First-principles data

crystal & symmetry & theory & result \\
\hline
monoclinic Sn2CSi5 & Cm, no. 8 & GGA-PBE & average nearest-neighbor distance at the 4-coordinate C site 2.080 Å \\
tetragonal VTaC2 & P4/mmm, no. 123 & SCAN & ΔH_f -0.54 eV per atom \\